Formula & Case & Theory & Remark & Result \\
\hline
amorphous InGaZnO$_{4}$ & O atom (bonded to 1 In, 1 Ga and 2 Zn; 3.81 Å from the defect) at interstitial H (charge +1; as a hydroxyl; nearest metals Zn at 2.2 Å, In at 2.6 Å, Ga at 2.7 Å, In at 2.8 Å and Ga at 2.9 Å) & HSE06 on r2SCAN geometries & such values missed their lab check; a learned potential made the glass & ¹⁷O quadrupolar coupling constant C_Q 1.95 MHz \\
amorphous Ga$_{2}$O$_{3}$ & O atom (bonded to 3 Ga; 3.49 Å from the defect) at interstitial H (charge +1; as a hydroxyl; nearest metals Ga at 2.2 Å, Ga at 2.3 Å, Ga at 2.6 Å, Ga at 2.9 Å and Ga at 2.9 Å) & HSE06 on r2SCAN geometries & such values missed their lab check; a learned potential made the glass; includes a lasting rearrangement of the glass & ¹⁷O quadrupolar coupling constant C_Q 5.08 MHz \\
amorphous In-Ga-Zn oxide (In:Ga:Zn = 1:1:2) & O atom (bonded to 2 In and 2 Zn at 1.96 to 2.30 Å), defect-free, quenched sample 1 & HSE06 on r2SCAN geometries & such values missed their lab check; a learned potential made the glass & ¹⁷O quadrupolar coupling constant C_Q -1.95 MHz \\
amorphous 3:1:2 indium-gallium-zinc oxide & O atom (bonded to 2 In, 1 Ga and 1 Zn at 1.88 to 2.16 Å), undefected host, quenched structure no. 2 & r²SCAN & such values missed their lab check; a learned potential made the glass & ¹⁷O quadrupolar coupling constant C_Q 2.93 MHz; EFG tensor asymmetry 0.33 \\
amorphous 1:3:2 indium-gallium-zinc oxide & O atom (bonded to 1 In, 1 Ga and 2 Zn at 1.85 to 2.15 Å), undefected host, quenched structure no. 2 & r2SCAN with semicore states & such values missed their lab check; a learned potential made the glass & ¹⁷O quadrupolar coupling constant C_Q 1.83 MHz \\
amorphous indium zinc oxide with an atomic In:Zn ratio of 1:1 & O atom (neighbours Zn at 2.05 Å (which has 4 O), In at 2.13 Å (5 O), In at 2.13 Å (5 O), In at 2.14 Å (6 O); 2.67 Å from the defect) at an O vacancy (charge 0; the missing O was bonded to 3 In and 1 Zn; nearest metals Zn at 1.9 Å, In at 2.1 Å, In at 2.2 Å, In at 2.7 Å and Zn at 3.3 Å) & LAK on r2SCAN geometries & such values missed their lab check; a learned potential made the glass; the structure isn't a minimum in HSE06; it may ionize in a larger cell & ¹⁷O quadrupolar coupling constant C_Q -3.21 MHz; EFG tensor asymmetry 0.61 \\
amorphous In-Ga-Zn oxide (In:Ga:Zn = 2:3:1) & O atom (bonded to 2 In and 2 Ga; to 1 In, 1 Ga and 1 Zn without the defect; 2.94 Å from the defect) at an O vacancy holding one H (charge -1; as H on metal; the missing O was bonded to 2 In, 1 Ga and 1 Zn; nearest metals In at 1.5 Å, In at 1.8 Å, In at 2.6 Å, In at 2.8 Å and Ga at 3.4 Å) & LAK on r2SCAN geometries & such values missed their lab check; a learned potential made the glass; metals trap two of the electrons, and in HSE06 such forms are almost never as stable as charge +1 & ¹⁷O quadrupolar coupling constant C_Q 3.43 MHz \\
amorphous 3:2:1 indium-gallium-zinc oxide & O atom (bonded to 2 In, 1 Ga and 1 Zn; 2.53 Å from the defect) at an O vacancy holding one H (charge -1; as H on metal; the missing O was bonded to 2 In and 2 Ga; nearest metals In at 2.0 Å, In at 2.3 Å, Ga at 2.3 Å, Ga at 2.3 Å and In at 2.9 Å) & r²SCAN & such values missed their lab check; a learned potential made the glass; it may ionize in a larger cell; metals trap two of the electrons, and in HSE06 such forms are almost never as stable as charge +1 & ¹⁷O quadrupolar coupling constant C_Q 2.37 MHz; EFG tensor asymmetry 0.48 \\
amorphous 3:1:1 indium-gallium-zinc oxide & O atom (bonded to 1 In, 1 Ga and 2 Zn at 1.90 to 2.16 Å), undefected host, quenched structure no. 1 & r2SCAN with semicore states & such values missed their lab check; a learned potential made the glass & ¹⁷O quadrupolar coupling constant C_Q 1.49 MHz \\
amorphous 10:1:1 indium-gallium-zinc oxide & O atom (bonded to 4 In; 3.49 Å from the defect) at interstitial H (charge -1; as a hydroxyl; nearest metals In at 2.6 Å, In at 2.6 Å, In at 2.8 Å, In at 2.9 Å and In at 3.0 Å) & LAK on r2SCAN geometries & such values missed their lab check; a learned potential made the glass; it may ionize in a larger cell; metals trap two of the electrons, and in HSE06 such forms are almost never as stable as charge +1; includes a lasting rearrangement of the glass & ¹⁷O quadrupolar coupling constant C_Q -1.73 MHz \\
amorphous indium gallium oxide with an atomic In:Ga ratio of 3:1 & O atom (bonded to 2 In and 1 Ga; to 3 In and 1 Ga without the defect; 2.69 Å from the defect) at interstitial H (charge -1; as H on metal; nearest metals In at 1.8 Å, In at 1.9 Å, Ga at 3.1 Å, In at 3.2 Å and In at 3.4 Å) & HSE06 on r2SCAN geometries & such values missed their lab check; a learned potential made the glass; usually not the lowest form at this charge; includes a lasting rearrangement of the glass & ¹⁷O quadrupolar coupling constant C_Q -4.27 MHz \\
amorphous 2:2:1 indium-gallium-zinc oxide & O atom (of a hydroxyl; neighbours In at 2.14 Å (which has 6 O), In at 2.15 Å (5 O); H at 0.963 Å; 0.96 Å from the defect) at interstitial H (charge -1; as a hydroxyl; nearest metals In at 2.6 Å, In at 2.6 Å, In at 2.8 Å, Zn at 3.1 Å and In at 3.2 Å) & r²SCAN & such values missed their lab check; a learned potential made the glass; metals trap two of the electrons, and in HSE06 such forms are almost never as stable as charge +1; includes a lasting rearrangement of the glass & ¹⁷O quadrupolar coupling constant C_Q -7.24 MHz; EFG tensor asymmetry 0.51 \\